Calculated properties

## AuNCO [#11]
MGGAC results
calculated energy band gap: 2.8 eV

## Ti2Ge5C7 [#160], +2.4% biaxial strain in the (0001) plane, other dimensions held
r2SCAN0 results
calculated energy band gap: 2.3 eV

## B2Ga2Al3As7 [#160]
DFT (r2SCAN) results
calculated energy band gap: 0.5 eV

## MgHgS2 [#166], +1% biaxial strain in the (0001) plane, other dimensions held
DD-RSH-CAM results
calculated energy band gap: 3.0 eV

## In2SnTe2S3 [#1]
B1WC results
calculated energy band gap: 1.6 eV

## YAu4In [#65]
HSE03 results
calculated energy band gap: 0.0 eV

## La6MoO12 [#148], at 2 GPa
HSEsol results
calculated energy band gap: 3.7 eV

## Mg4IrAgSn2 [#187]
hybrid DFT (HSE06) results
calculated energy band gap: 0.0 eV

## elemental silicon [#206], at 2 GPa
DFT (PBEsol) results
calculated energy band gap: 0.0 eV
measured: Si (BC8, Ia-3) at ambient pressure: band gap 0.03 eV (direct)

## Ga2BP3 [Cmc21], -0.75% uniaxial strain along [010]
hybrid DFT (HSE06) results
calculated energy band gap: 1.9 eV

## Ca2Al2Se5 [#164], +1% biaxial strain in the (0001) plane
GLLB-SC results
calculated energy band gap: 2.3 eV

## AuAlSiSe4 [I-4]
HSE12 results
calculated energy band gap: 2.6 eV

## zinc-blende boron monophosphide, -2.4% uniaxial strain along [001]
r2SCANh results
calculated energy band gap: 1.5 eV
measured: unstrained BP (adamantine, F-43m): band gap 2.0 eV (300 K)

## Ba2SrIn2As4 [C2/m]
hybrid DFT (HSE06) results
calculated energy band gap: 0.8 eV

## Zn5Hg2S6Se [Imm2]
GW (G0W0 from r2SCAN) results
calculated energy band gap: 1.3 eV

## Li6SbAs [#164], 2 + 2 superlattice
hybrid DFT (HSE06) results
calculated energy band gap: 0.8 eV